DFT results

We ran r²SCAN+rVV10 on PaS8Tl3Y3 (space group R-3m, No. 166) and found that its electrons per atom (filled shells, Tl 6s) is 1.9, its band centre from the valence band top (filled shells, Tl 6s) is -5.53 eV, its electrons per atom (filled shells, Tl 6p) is 0.9, its electrons per atom (filled shells, Y 4d) is 1.7, its electrons per atom (filled shells, Pa 6d) is 2.4 and its electrons per atom (filled shells, Pa 5f) is 1.8.